Fe6C3N2 in R-3m; PET-OMat-S (machine-learned potential); volume 9.4 Å³ per atom
Pd4Ag5 in #12; PET-MAD-S 1.6 (machine-learned potential); shear modulus (Hill average) 42.41 GPa; Young's modulus (Hill average) 113.6 GPa; Poisson's ratio (Hill average) 0.339; longitudinal speed of sound in a polycrystal 3.980 km/s; transverse speed of sound in a polycrystal 1.965 km/s; elastic Debye temperature 259.5 K
Zr2TiS3Se3 in #146, -1% uniaxial strain along [11-20]; rev-vdW-DF2; energy relative to the unstrained cell 0.842 meV/atom; uniaxial stress, positive in tension -1.148 GPa
Zr2Si2CGe3 in #35; r²SCAN; volume 18.7 Å³ per atom
Hf2FePtSb2 in #122; HSE; lattice constant a 6.201 Å; lattice constant c 12.27 Å; density 11.99 g/cm³; mean distance to the nearest neighbour 2.638 Å; shortest distance from Hf to its first shell of neighbours 2.630 Å; longest distance from Hf to its first shell of neighbours 3.288 Å
Ti3VB4 in Cm, +0.75% uniaxial strain along [100]; optB88-vdW; density of states within about 0.2 eV of the Fermi level 0.496 states/eV per atom
C6H16Al2Cl4N2 in #2, at 1 GPa; TASK; hole mass (harmonic mean over directions) 3.005 m_e
Cu3Sn in #194, +2.4% biaxial strain in the (11-20) plane; LAK; density of states within about 0.2 eV of the Fermi level 0.277 states/eV per atom
ZrTiSi3 in #65; PET-OMat-S (machine-learned potential); volume 17.3 Å³ per atom
Cu2CrI6 in R3; optPBE-vdW; energy of formation -0.53 eV per atom
Cd4Zn4Se7Te in Pmm2; GGA-PBEsol; energy of formation -0.56 eV per atom
CdSnSb2 in #38; revTPSS; calculated band gap 0.00 eV
EuCo4As3 in P4/mmm, on the lattice of EuCo4P3; GGA-PBEsol; net moment 0.87 μB per atom
Cs2MoBr5I in #107, -2.25% biaxial strain in the (001) plane, other dimensions held; r²SCAN; density of states within about 0.2 eV of the Fermi level 0.616 states/eV per atom; spin polarisation near the Fermi level 100 %; largest spin moment on one atom 1.800 μB
HfZr4Zn in #123, +0.75% biaxial strain in the (100) plane; r²SCAN; volume 21.8 Å³ per atom
Mg2GdAg in I4/mmm; HSE; volume 22.4 Å³ per atom